DFT results

Al2NP (Pmn2_1, #31) (+2% biaxial strain parallel to (001)) was studied in r2SCAN meta-GGA, where its total energy per atom referenced to zero strain equals 10.81 meV atom⁻¹ and its half-trace of the in-plane stress tensor (compression negative) equals 5.809 GPa.

ordered PbS0.5Se0.5 (C2/m, #12) ((001) in-plane biaxial strain of -3%, no out-of-plane cell relaxation) was studied in r2SCAN meta-GGA, where its total energy per atom referenced to zero strain equals 23.54 meV atom⁻¹ and its half-trace of the in-plane stress tensor (compression negative) equals -4.846 GPa.

Within SevenNet-0 (machine-learned potential), SrZnO2 (R-3m) (-2.4% biaxial strain in the (0001) plane) is found to have a total energy per atom referenced to zero strain of 5.585 meV atom⁻¹ and a half-trace of the in-plane stress tensor (compression negative) of -1.952 GPa.

YPd (Cmcm, #63) (uniaxially strained by +2.4% along [010]) was studied in r2SCAN meta-GGA (remark: doubtful), where its total energy per atom referenced to zero strain equals 3.183 meV atom⁻¹.

ordered CdS0.6Te0.4 (I-4m2, #119) (uniaxially strained by -2.25% along [001]) was studied in optB88-vdW, where its total energy per atom referenced to zero strain equals 0.917 meV atom⁻¹ and its uniaxial normal stress (compression negative) equals -0.413 GPa.

ScAl2N3 (I-4m2, #119) (uniaxially strained by -1% along [001]) was studied in DFT (PBEsol), where its total energy per atom referenced to zero strain equals 0.465 meV atom⁻¹ and its uniaxial normal stress (compression negative) equals -1.232 GPa.

SnSi5 (I-4m2, #119) (uniaxially strained by +1.5% along [001]) was studied in GFN1-xTB (tight binding), where its total energy per atom referenced to zero strain equals 1.289 meV atom⁻¹ and its uniaxial normal stress (compression negative) equals 1.201 GPa.

Within r2SCAN meta-GGA, Na3AuO (Pm-3m) (+3% biaxial strain in the (001) plane, other dimensions held) is found to have a total energy per atom referenced to zero strain of 8.777 meV atom⁻¹ and a half-trace of the in-plane stress tensor (compression negative) of 2.348 GPa.

Within SCAN+rVV10, Th2NAsO (P3m1, #156) (+1.5% biaxial strain parallel to (0001)) is found to have a total energy per atom referenced to zero strain of 6.473 meV atom⁻¹ and a half-trace of the in-plane stress tensor (compression negative) of 3.520 GPa.

Within BLYP, ferroelectric LiNbO3 (R3c) (-1% biaxial strain in the (0001) plane) is found to have a total energy per atom referenced to zero strain of 1.551 meV atom⁻¹ and a half-trace of the in-plane stress tensor (compression negative) of -2.179 GPa.

Within r2SCAN meta-GGA, B5N3PAs (Imm2, #44) ((100) in-plane biaxial strain of +4.5%, no out-of-plane cell relaxation) is found to have a total energy per atom referenced to zero strain of 61.58 meV atom⁻¹ and a half-trace of the in-plane stress tensor (compression negative) of 24.13 GPa.

2H-CuAlO2 (P63/mmc) (-3% uniaxial strain along [1-100]) was studied in r2SCAN meta-GGA, where its total energy per atom referenced to zero strain equals 8.913 meV atom⁻¹ and its uniaxial normal stress (compression negative) equals -9.426 GPa.